{"compound": "Ni7Sn8", "space_group": "No. 10", "system": "neutral tin interstitial (Sn(i)), 30-atom cell, Ni-rich", "method": "DFT (LDA)", "remark": "doubtful: it includes the strain energy of another functional's geometry", "defect formation enthalpy ΔHf [eV]": 2.0}
{"compound": "CFeGaMn2", "space_group": "No. 123", "method": "PBEsol+DMFT", "largest long-lived d-shell local moment in the paramagnetic state [μB]": 2.375, "largest instantaneous d-electron local moment [μB]": 2.891}
{"compound": "(11-20)-oriented Mg4PtSi2 surface", "space_group": "No. 166", "system": "11.0 Å film", "method": "PET-MAD-S 1.6 (machine-learned potential)", "E_surf [J m⁻²]": 1.0}
{"compound": "(110)-oriented Ca3Ga4Mg2 surface", "space_group": "No. 12", "system": "12.4 Å film", "method": "BEEF-vdW", "vacuum work function [eV]": 3.4}
{"compound": "SrPd2Al", "space_group": "Pmmn", "system": "(010) surface, 3.4 Å film", "method": "DFT (LDA)", "remark": "doubtful", "density of electronic states g(E) within roughly 0.2 eV on either side of the Fermi level [states/eV per atom]": 1.211}
{"compound": "YAuBi2", "space_group": "P4/mmm", "method": "r2SCAN+SOC", "density of electronic states g(E) within roughly 0.4 eV on either side of the Fermi level [states/eV per atom]": 0.477}
{"compound": "Ge2SnTe4", "space_group": "P-1", "system": "Bi substituting for Ge, 1 in 10", "method": "DFT (PBEsol)", "substitution energy E_sub [eV]": -0.1}
{"compound": "Ba2V5O9", "space_group": "P4/mmm", "method": "DFT (PBEsol)", "density of electronic states g(E) within roughly 0.4 eV on either side of the Fermi level [states/eV per atom]": 0.390}
{"compound": "BaO2Zn", "space_group": "No. 63", "system": "neutral vacant oxygen site (VO) (site 2 of 2), 32-atom cell, from the pure elements", "method": "MACE-MPA-0 (machine-learned potential)", "defect formation enthalpy ΔHf [eV]": 4.5}
{"compound": "Ir2NiSi2", "space_group": "No. 12", "method": "BEEF-vdW", "mean atomic volume [Å3/atom]": 14}
{"compound": "Pt2Cu", "space_group": "R-3m", "system": "(0001) surface, 13.2 Å film", "method": "DFT (r2SCAN)", "density of electronic states g(E) within roughly 0.2 eV on either side of the Fermi level [states/eV per atom]": 0.911}
{"compound": "(100)-oriented BeNaP surface", "space_group": "No. 129", "system": "7.5 Å film", "method": "N12-SX", "ionization energy [eV]": 3.8}